The reaction B-O + H2O → B-OH + H-O of one molecule with one B-O bond in Si<sub>28</sub>B<sub>6</sub>P<sub>4</sub>O<sub>75</sub> model of BPSG with three B and two P for every 14 Si (B–O scission at a site chosen as representative, 1.38 Å bond, target B bound to 3 O, leaving-group O shared by 1 B and 1 P with a bridging angle of 142°) was studied in r2SCAN on r2SCAN+rVV10 geometries (remark: not checked against measurements; the glass is a bond-switching model), where its energy of the unreacted molecule adjacent to the bond vs. the isolated molecule and guest-free glass equals -0.34 eV.
Within transition-state theory on rev-vdW-DF2//r2SCAN+rVV10, the reaction N-H* + HfCp(NMe2)3 → N-Hf(C5H5)(NMe2)2* + HNMe2 (HfCp(NMe2)3 = (cyclopentadienyl)tris(dimethylamido)hafnium) on AlN(0001), with NH2 on three in four of the top Al atoms and NH3 on the rest (1.00 nm² cell, gas at 10 Pa) (remark: this method missed its lab check on sticking probabilities; an upper limit; the final products' energy is unknown; the polar slab has an unscreened field; the product isn't quite the equation's) is found to have a log10 of the net rate per site in s⁻¹ at 150 °C, ignoring competing reactions of -22.2, a log10 of the net rate per site in s⁻¹ at 250 °C, ignoring competing reactions of -18.8, a log10 of the net rate per site in s⁻¹ at 350 °C, ignoring competing reactions of -16.5 and a log10 of the net rate per site in s⁻¹ at 450 °C, ignoring competing reactions of -14.8.
A Sn<sub>Si</sub>-C<sub>Si</sub> pair in low quartz (SiO<sub>2</sub>) (charge +1, spin 1/2, about C1 symmetry, nucleus: O with 1 Si at 1.67 Å, with the most spin) was studied in DD-PBE0 on HSE06 geometries, where its isotropic ¹⁷O hyperfine constant A<sub>iso</sub> equals -50.7 MHz, its anisotropic ¹⁷O hyperfine coupling constant b (A∥ = a + 2b) equals -137 MHz, its ¹⁷O nuclear quadrupole coupling e²Qq/h equals -16.2 MHz and its Voronoi atomic spin population ρ equals 0.953 electrons.
Within HSE06 on r2SCAN geometries, an In atom (bonded to 6 O at 2.10 to 2.38 Å) in amorphous oxide with a metal composition of In:Ga:Zn = 2:1:1 (quenched sample no. 7, free of defects) (remark: such values missed their lab check, which had only other elements; a learned potential made the glass) is found to have a ¹¹⁵In NQCC (C_Q) of -254 MHz.
Within PBEsol ΔSCF on r2SCAN geometries, a V<sub>O</sub>-Zn<sub>Al</sub> pair in alpha-Al<sub>2</sub>O<sub>3</sub> [R-3c] (charge +1, atom: O with 3 Al at 1.80 to 1.97 Å and 1 Zn at 2.10 Å, 2.1 Å from the defect) (remark: such values missed their lab check) is found to have an O 1s core-level shift (CLS) referenced to the ideal bulk crystal of 0.09 eV.
Within rev-vdW-DF2, the reaction AlCl3I* → AlCl2I* + Cl* on Al/Sc-terminated Al3Sc(111) is found to have a r(Al···Cl) of the scissile bond in the transition structure of 2.29 Å, a magnitude of the TS imaginary frequency with the slab atoms held fixed of 80 cm^-1, a net atomic Bader charges summed over the adsorbate in the transition state of -0.93 e and an E<sub>ZPE</sub>(TS) − E<sub>ZPE</sub>(IS) of -0.02 eV.
An O atom (neighbours Ga at 1.98 Å (which has 5 O), In at 2.07 Å (4 O), In at 2.08 Å (5 O); 3.18 Å from the defect) at an O vacancy (charge +2; the missing O was bonded to 2 In, 1 Ga and 1 Zn; nearest metals In at 2.3 Å, Zn at 2.5 Å, In at 3.0 Å, Ga at 3.3 Å and Ga at 3.4 Å) in a-InGaZnO<sub>4</sub> obtained at a quenching rate of 270 K ps⁻¹ was studied in HSE06 on r2SCAN geometries (remark: such values missed their lab check; a learned potential made the glass; includes a lasting rearrangement of the glass), where its NQCC C_Q for ¹⁷O equals 5.71 MHz and its quadrupole asymmetry parameter η equals 0.39.
an isolated neutral Al–Cs atom pair (for the lowest-energy unrestricted determinant found) was studied in scalar-relativistic PBE0 (remark: unlike r2SCAN's), where its net number of unpaired spins at a separation of 0.8 Å equals 2 and its net number of unpaired spins at a separation of 1 Å equals 2.
the gas-phase dissociative ionization e⁻ + Sn(nBu)Cl3 → Sn(nBu)Cl2⁺ + Cl + 2 e⁻ was studied in B2GP-PLYP-D3(BJ)//ωB97X-D3(BJ) (remark: not checked against measurements), where its thermochemical onset at 0 K equals 11.02 eV.
the gas-phase dissociative ionization e⁻ + OsMe → Os + CH3⁺ + 2 e⁻ was studied in PBE0-D3(BJ)//ωB97X-D3(BJ) (remark: not checked against measurements), where its thermochemical onset at 0 K equals 12.61 eV.
the gas-phase dissociation Mo(C2Me2)(CO)4 → Mo(CO)4 + MeC≡CMe (C2Me2: 2-butyne) was studied in ωB97M-V//ωB97X-D3(BJ) (remark: not checked against measurements), where its dissociation energy at 0 K equals 1.75 eV.
Within ωB97M-V without VV10//ωB97X-D3(BJ), gaseous Al(SiMe3)Cl (name: chloro(trimethylsilyl)aluminium) is found to have a permanent dipole moment (PDM) of 2.61 D.
B<sub>C</sub> in 3C-SiC [F-43m] (3C polytype, charge 0, spin 1/2, about C1 symmetry, nucleus: C with 4 Si at 1.88 to 1.90 Å, 3.12 Å from the atom with the most spin) was studied in PBEsol on HSE06 geometries, where its A<sub>iso</sub>(¹³C) equals 8.17 MHz, its b(¹³C) (where A∥ = a + 2b) equals 5.75 MHz and its Voronoi atomic spin population ρ equals 0.054 electrons.
A Zn atom (bonded to 4 O; 3.30 Å from the defect) at an O vacancy holding two H (charge 0; as two H on metals; the missing O was bonded to 1 Ga and 3 Zn; nearest metals Zn at 2.0 Å, Zn at 2.1 Å, Ga at 2.6 Å, Zn at 2.8 Å and Zn at 3.3 Å) in amorphous oxide with a metal composition of In:Ga:Zn = 1:3:6 was studied in HSE06 on r2SCAN geometries (remark: such values missed their lab check; a learned potential made the glass), where its nuclear quadrupole coupling constant C_Q of ⁶⁷Zn equals 27.5 MHz.
Within rev-vdW-DF2, substitutional B on the Rh site 0.5 Å below the Si-terminated (011) surface of MnP-type RhSi (cell edges b₀ < a₀ < c₀, B sits off the site in the optimized structure) (remark: this method missed its lab check on pure metals) is found to have a substitutional incorporation energy (B source: gaseous BH<sub>3</sub> minus 3/2 H<sub>2</sub>, Rh sink: crystalline Rh) of 1.82 eV and an E<sub>seg</sub> (vs. equivalent site 3.3 Å deep, negative when this site is preferred) of -0.55 eV.
Within transition-state theory on r2SCAN+rVV10, the reaction SiH2Cl2(g) → SiH2Cl* + Cl* (dissociative adsorption) at the two atoms of one dimer (bare Ge and bare Ge) on otherwise H-covered Si0.5Ge0.5(001)-2×1, strained to the lattice of Si (−2.0%) (2.36 nm² cell) (remark: this method missed its lab check on barriers; one random arrangement of the alloy) is found to have a log10 of the rate in s⁻¹ per unoccupied site for gas-phase reactant at 1 Torr crossing the barrier at 400 °C of 1.1, a log10 of the rate in s⁻¹ per unoccupied site for gas-phase reactant at 1 Torr crossing the barrier at 600 °C of 1.2, a log10 of the rate in s⁻¹ per unoccupied site for gas-phase reactant at 1 Torr crossing the barrier at 800 °C of 1.3, a log10 of the rate in s⁻¹ per unoccupied site for gas-phase reactant at 1 Torr crossing the barrier at 1000 °C of 1.5, a log10 of the surface reaction rate constant in s⁻¹, starting from the adsorbed state, at 400 °C of 9.0 and a log10 of the surface reaction rate constant in s⁻¹, starting from the adsorbed state, at 600 °C of 9.7.